First-principles data

| formula | symmetry | functional | remark | result |
|---|---|---|---|---|
| Sr2IrPtSi2 | P-4m2 | GGA-PBEsol | - | V/N 22.9 Å^3/atom |
| Cs3RbF4 | Im-3m, #229 | GGA-PBEsol | without LO-TO splitting | highest phonon wavenumber at q = 0 (without LO–TO splitting) 147 cm^-1 |
| V9Cr4 | R-3m | r²SCAN | doubtful: the run may have ended in a false, metastable or unconverged electronic or spin state | V/N 13.0 Å^3/atom |
| NbMoPt6 | P4/mmm, #123 | r²SCAN | - | ΔE_f -0.38 eV/atom |